## monoclinic HfO2 in P21/c, interstitial Ag, charge +2, spin 1/2, about Ci symmetry, nucleus: Hf with 7 O at 2.03 to 2.25 Å and 1 Ag at 2.59 Å, 2.59 Å from the atom with the most spin, mean of 2 alike
PBEsol on HSE06 geometries results
remark: hardly checked against measurements for such a metal; the isotropic part lacks core polarization
Hf-177 isotropic HFCC: -6.83 MHz
axial part (A∥ − A<sub>iso</sub>)/2 of the ¹⁷⁷Hf hyperfine tensor: -0.33 MHz

## defect complex V_O + 2 H near the heterointerface of an amorphous HfO<sub>2</sub> film on amorphous SiO<sub>2</sub>, 1.5 Å into the amorphous SiO2 from interface 1
r²SCAN results
remark: one site in one model; the passivant doesn't stay bonded at the defect; includes a wider rearrangement of the stack; an unsure charge correction; its depth differs with its charge; not checked against measurements
E<sub>bind</sub> (>0 if bound) with respect to 2 separate H_i at 4.0 Å inside a-SiO<sub>2</sub>, E<sub>F</sub> at the a-HfO<sub>2</sub> valence-band maximum: 1.18 eV

## AlN(10-10), with one OH on each top Al and one H on each top N, those unreacted N-H bonds that were held in place (6 per cell) around the step O-H* + Hf(NMe2)4 → O-Hf(NMe2)3* + HNMe2, 0.9 nm² cell
finite-field PBEsol results
remark: not checked against measurements; each bond is taken as a local mode
combined infrared band strength of their stretches prior to the step, for polarisation normal to the surface: 123 km/mol

## gaseous LaCl2(OEt)⁻, doublet, anion of: dichloro(ethoxo)lanthanum
ωB97X-D3(BJ) results
zero-point energy E<sub>ZP</sub>: 1.930 eV

## 4H-SiC in P63mc, F on C's site next to a vacancy of C, on the quasi-cubic site of C and the quasi-cubic site of C, net spin 1 μB at charge 0 and 0 μB at charge -1
DD-r²SCAN results
remark: such values missed their lab check
E<sub>em</sub> for electron capture at q = 0 (vertical, if radiative): 0.46 eV
Franck-Condon photoionization energy for electron release from charge -1: 1.80 eV
photon energy of vertical emission on hole capture at charge -1, if radiative: 1.70 eV
Franck-Condon photoionization energy for hole release from charge 0: 3.04 eV

## H-terminated Ge(111) (one H per surface Ge atom), etch step (*Ge)GeH3 + HF(g) + H2O(g) → *GeH + GeH3F(g) + H2O(g) (HF breaking the last Ge-Ge back bond, with H2O as the proton's relay), 1.25 nm² cell
transition-state theory on HSE06-D3(BJ)//r²SCAN+rVV10 with a ωB97M-V cluster correction results
remark: r2SCAN+rVV10 missed its lab check on barriers
log10(k/s⁻¹) for barrier crossing from the adsorbed state at 25 °C: -18.1
log10(k/s⁻¹) for barrier crossing from the adsorbed state at 250 °C: -6.1
log10(k/s⁻¹) for barrier crossing from the adsorbed state at 600 °C: 0.2

## an extra Ir atom in amorphous TiO2, charge +2, Fermi level at mid-gap, mean over cells' lowest sites
DD-PBE0 on r²SCAN geometries results
remark: not checked against measurements; a learned potential made the glass
dissolution energy with respect to a free Ir atom: -5.60 eV

## Si(001) 2x1 (rest of the surface covered with H), reaction F* + H* → HF(g) (recombinative desorption) at facing atoms of two dimer rows (Si-F and Ge-H), 2.36 nm² cell
transition-state theory on HSE06-D3(BJ)//r²SCAN+rVV10 results
remark: r2SCAN+rVV10 missed its lab check on barriers; a state with two lone dangling bonds may have a lower, spin-polarized form
log₁₀[k(400 °C)/s⁻¹] for the barrier-crossing step: -8.6
log₁₀[k(600 °C)/s⁻¹] for the barrier-crossing step: -3.6
log₁₀[k(800 °C)/s⁻¹] for the barrier-crossing step: -0.4
log₁₀[k(1000 °C)/s⁻¹] for the barrier-crossing step: 1.8

## aqueous cleavage of the Si-C bond of SiF<sub>3</sub>-CH<sub>2</sub>OH (a cluster model of a low-k film, as made or after a plasma) by acid hydrolysis with H<sub>3</sub>O⁺, 3 further explicit waters, etchant at 1 mol/L, associative path
ωB97M-V/SMD//B3LYP-D4 results
remark: this method missed its lab check; probably too high, as the hydronium must stay beside the bond
contribution of the gas-phase electronic energy to Δ‡G at T = 25 °C: 165.6 kJ mol⁻¹
solvation part of ΔG<sub>act</sub> (continuum model, T = 25 °C): -65.3 kJ mol⁻¹
ΔZPE term of the free-energy barrier ΔG‡ at 25 °C: 6.1 kJ mol⁻¹
thermal enthalpy component of the free energy barrier at 25 °C: -7.8 kJ mol⁻¹
entropy correction (-TΔS) to the Gibbs activation energy at 25 °C: 70.2 kJ mol⁻¹

## reaction TiCp2* → Ti(Cp)* + (Cp)* on Si-terminated C49-TiSi2(021) (axes a < c < b)
optB88-vdW//rev-vdW-DF2 results
remark: this method puts whole depositions too far uphill; the surface itself rearranges
ΔE of reaction with adsorbates at infinite separation: -0.55 eV

## MoOCl<sub>4</sub> adsorbed on Si-terminated tetragonal MoSi<sub>2</sub>(112) precovered with 6.5 CH<sub>3</sub> per nm², 1.24 nm² cell
RPBE//rev-vdW-DF2 results
remark: the same calculation in rev-vdW-DF2 missed its lab check on clean surfaces; the surface itself rearranges; the layer rearranges into a higher form than its reference, and a lower one may exist; an adsorbed state may be short-lived; it may split as it lands; the layer has a lower arrangement that the search missed; may include a further rebuilding of the surface
weakening of adsorption relative to the clean surface (positive if weaker): 3.21 eV

## first intermediate (IM1) of the aqueous SiF<sub>3</sub>-OSiH<sub>3</sub> + HF reaction (Si–O cleavage, SiO<sub>2</sub> cluster model), 6 further explicit waters, etchant at 1 mol/L, associative path; at this point: adduct
B3LYP-D4/C-PCM results
interatomic distance r(Si-O) for the bond to the departing group: 1.655 Å